DFT results

Crystal  System  Method  Remark  Result
a-Ga-Zn-O (cation ratio Ga:Zn = 1:1)  Ga atom (bonded to 4 O; 3.74 Å from the defect) at interstitial H (charge -1; as a hydroxyl; nearest metals Zn at 2.3 Å, Ga at 2.3 Å, Ga at 2.5 Å, Ga at 3.2 Å and Zn at 3.3 Å)  LAK on r2SCAN geometries  such values missed their lab check; a learned potential made the glass; it may ionize in a larger cell; metals trap two of the electrons, and in HSE06 such forms are almost never as stable as charge +1; includes a lasting rearrangement of the glass  quadrupole coupling C_Q of ⁷¹Ga 20.9 MHz
InGaZnO4 (amorphous, low density, 4.75 g/cm³)  O atom (bonded to 3 In; 3.84 Å from the defect) at interstitial H (charge +1; as a hydroxyl; nearest metals Ga at 2.6 Å, In at 2.8 Å, Ga at 2.9 Å, Zn at 3.0 Å and Zn at 3.4 Å)  LAK on r2SCAN geometries  such values missed their lab check; a learned potential made the glass  quadrupole coupling C_Q of ¹⁷O 4.87 MHz